ordered CsMgSb$_{0.5}$As$_{0.5}$ (space group P4mm, tetragonal) | r²SCAN+rVV10 | m$_e$* in the ab plane 0.29 m_e | electron effective mass along the c axis 1.1 m_e
Bi2Cu2O2TeS (space group P4mm) | DFT-r2SCAN | average atomic basin volume of bismuth from Bader analysis 19.2 Å^3 | average atomic basin volume of copper from Bader analysis 13.2 Å^3 | average atomic basin volume of oxygen from Bader analysis 12.5 Å^3 | average atomic basin volume of tellurium from Bader analysis 30.9 Å^3 | average atomic basin volume of sulfur from Bader analysis 21.9 Å^3